Simulation summary

r²SCAN run on CLa3Sn (space group I4mm, #107) (remark: doubtful: it relaxed to a cell whose proportions differ from the given one's by over 8%) finished: theoretical electronic band gap = 0.0 eV
GGA-PBEsol run on AsBiGa2 (space group R3m, #160) finished: volume per atom = 27 Å^3/atom
GGA-PBEsol run on As2GaY (space group P-4m2, #115) finished: E_form = -0.5 eV atom⁻¹
r²SCAN run on Cu3In2Ni (space group P-3m1, #164), +1.2% (10-10) biaxial strain finished: volume per atom = 14 Å^3/atom